| Crystal | Case | Theory | Remark | Result |
|---|---|---|---|---|
| cell of 16 MgO formula units in the NaCl structure with 4 Zn substituting for Mg | one quasi-random cell, stress-free, space group Fmm2, pseudocubic axes a ≤ b ≤ c, single domain at 0 K and fixed strain | LDA | not checked against measurements; r2SCAN+rVV10 misses the rise in permittivity seen in real (Be,Mg)O films | permittivity between fields of ±1 MV/cm (along c) 11.9; polarization induced by 1 MV/cm (along c) 0.96 μC/cm²; energy density stored at 1 MV/cm (along c) 0.48 J/cm³ |
| a (100) superlattice of anatase TiO2 and GeO2 | 3 and 1 cation planes in turn, stress-free, space group Pmma, the ideal anatase cell's axes, single domain at 0 K and fixed strain | r2SCAN+rVV10 with PBEsol's Born charges and ε∞ | this method missed its lab check | permittivity between fields of ±1 MV/cm (normal to the layers) 31.9; polarization induced by 1 MV/cm (normal to the layers) 2.74 μC/cm²; energy density stored at 1 MV/cm (normal to the layers) 1.37 J/cm³ |
| layered Ruddlesden-Popper perovskite Ba$_4$Ti$_3$O$_{10}$ | (001) film at +2% biaxial strain, space group Fmm2, the ideal Ruddlesden-Popper cell's axes a ≤ b, single domain at 0 K and fixed strain | PBEsol | the same calculation in r2SCAN+rVV10 missed its lab check; the cell is polar, so this may be a frozen ferroelectric's response | permittivity between fields of ±1 MV/cm (normal to the film) 29.9; polarization induced by 1 MV/cm (normal to the film) 2.56 μC/cm²; energy density stored at 1 MV/cm (normal to the film) 1.28 J/cm³ |
| perovskite BaZrO3 with 1 In for Zr and 1 Nb for Zr in 8 formula units | lowest arrangement found, stress-free, space group P-1, pseudocubic axes a ≤ b ≤ c, single domain at 0 K and fixed strain | LDA | not checked against measurements; its symmetry isn't settled | permittivity between fields of ±1 MV/cm (along a) 58.9; polarization induced by 1 MV/cm (along a) 5.13 μC/cm²; energy density stored at 1 MV/cm (along a) 2.53 J/cm³ |
| perovskite BaTiO$_3$ supercell of 8 formula units with 1 Ti replaced by Ca and 1 O removed | most favorable arrangement found, cell and ions relaxed, space group P1, pseudo-cubic axes with a ≤ b ≤ c, monodomain fixed-strain response at 0 K | r2SCAN+rVV10 with PBEsol's Born charges and ε∞ | this method missed its lab check; functionals give different space groups; the cell is polar, so this may be a frozen ferroelectric's response | permittivity between fields of ±1 MV/cm (along a) 114; polarization induced by 1 MV/cm (along a, in the stiffer sense) 8.78 μC/cm²; polarization induced by 1 MV/cm (along a, in the softer sense) 11.30 μC/cm² |
| Bi/K co-doped perovskite SrZrO$_3$ (1 Bi_Sr + 1 K_Sr per 8 f.u.) | most favorable arrangement found, cell and ions relaxed, space group P1, pseudo-cubic axes with a ≤ b ≤ c, monodomain fixed-strain response at 0 K | PBEsol | not checked against measurements; functionals give different space groups; seems to include a switch that may be irreversible; the cell is polar, so this may be a frozen ferroelectric's response | permittivity between fields of ±1 MV/cm (along b) 118; polarization induced by 1 MV/cm (along b, in the stiffer sense) 4.51 μC/cm²; energy density stored at 1 MV/cm (along b, in the stiffer sense) 2.16 J/cm³; polarization induced by 1 MV/cm (along b, in the softer sense) 16.29 μC/cm²; energy density stored at 1 MV/cm (along b, in the softer sense) 2.46 J/cm³ |
| perovskite-type BaTiO$_3$ containing 4 K on Ba sites and 4 Ta on Ti sites per 8 formula units | single SQS, unstressed, space group Cc (No. 9), a ≤ b ≤ c (pseudocubic), single-domain, T = 0 K, strain held fixed | r2SCAN+rVV10 with PBEsol's Born charges and ε∞ | this method missed its lab check; seems to include a switch that may be irreversible; the cell is polar, so this may be a frozen ferroelectric's response | permittivity between fields of ±1 MV/cm (along a) 104; polarization induced by 1 MV/cm (along a, in the stiffer sense) 6.55 μC/cm²; energy density stored at 1 MV/cm (along a, in the stiffer sense) 2.96 J/cm³; polarization induced by 1 MV/cm (along a, in the softer sense) 11.71 μC/cm²; energy density stored at 1 MV/cm (along a, in the softer sense) 5.34 J/cm³ |
| anatase TiO2 with 1 V for Ti and 1 N for O in 16 formula units | lowest arrangement found, stress-free, space group Pm, the ideal anatase cell's axes a ≤ b, single domain at 0 K and fixed strain | LDA | the same calculation in r2SCAN+rVV10 missed its lab check | permittivity between fields of ±1 MV/cm (along b) 50.8; polarization induced by 1 MV/cm (along b, in the stiffer sense) 4.40 μC/cm²; energy density stored at 1 MV/cm (along b, in the stiffer sense) 2.20 J/cm³; polarization induced by 1 MV/cm (along b, in the softer sense) 4.42 μC/cm²; energy density stored at 1 MV/cm (along b, in the softer sense) 2.21 J/cm³ |